DFT results

compound	space group	theory	remark	maximum zone-center phonon frequency (no LO-TO splitting) [1/cm]
Al2AsSb	#38	GGA-PBEsol	without LO-TO splitting	306
Au5In2	#15	SevenNet-0 (machine-learned potential)	without LO-TO splitting	141
BeZnGe2As4	I-42m	PET-MAD-S 1.6 (machine-learned potential)	without LO-TO splitting	517
LaPtAuAl2	#129	PET-OMAD-S (machine-learned potential)	without LO-TO splitting	302
HgZnS2	Cm	GGA-PBEsol	without LO-TO splitting	321
CdAt2	#166	PET-MAD-S 1.6+D3(BJ) (machine-learned potential)	without LO-TO splitting	127
Ba4BiI5	#71	MACE-MPA-0 (machine-learned potential)	without LO-TO splitting	102
Mo2Si3C5	#44	GGA-PBEsol	without LO-TO splitting	772
HfNb4N5	#87	GGA-PBEsol	without LO-TO splitting	657
V5Si	#65	MACE-MPA-0 (machine-learned potential)	without LO-TO splitting	287
Pd8SbP2	#12	PET-OMAD-S (machine-learned potential)	without LO-TO splitting	362
Sr3Pd7Al2	#166	PET-OMat-S (machine-learned potential)	without LO-TO splitting	353
Pt5Sn	C2/m	GGA-PBEsol	without LO-TO splitting	185
SrZn2F6	#12	GGA-PBEsol	without LO-TO splitting	457
Co5InAl4	#123	GGA-PBEsol	without LO-TO splitting	416
MgYRh	#62	SevenNet-0 (machine-learned potential)	without LO-TO splitting	251
KGeO6I	#149	GGA-PBEsol	without LO-TO splitting	688
CaCo2Si2N	#139	GGA-PBEsol	without LO-TO splitting	963
ScInAl2N4	C2/m	PET-OMat-S (machine-learned potential)	without LO-TO splitting	631
Hf2CuGe2	#12	GGA-PBEsol	without LO-TO splitting	275
ZnTiO3	#36	MACE-MPA-0 (machine-learned potential)	without LO-TO splitting	743
Zr6C5	#12	GGA-PBEsol	without LO-TO splitting	639
Sc2RuSn	#123	MACE-MPA-0 (machine-learned potential)	without LO-TO splitting	234
Ti2WAl	#123	GGA-PBEsol	without LO-TO splitting	315